First-principles data

r2SCAN meta-GGA run on low-density a-InGaZnO₄ (ρ = 4.75 g/cm³), O atom (bonded to 2 Ga and 1 Zn; 2.88 Å from the defect) at interstitial H (charge -1; as a hydroxyl; nearest metals Zn at 2.6 Å, Zn at 2.6 Å, In at 2.7 Å, Ga at 2.8 Å and Ga at 3.1 Å) (remark: not checked against measurements; a learned potential made the glass; metals trap two of the electrons, and in HSE06 such forms are almost never as stable as charge +1; without the cell's charged background, about 0.2 eV higher per unit of positive charge; with the core hole its sign may differ) finished: initial-state O 1s binding-energy shift (relative to its element's mean in the defect-free film) = -0.21 eV, initial-state O 1s binding-energy shift (relative to the same atom without the defect) = 0.07 eV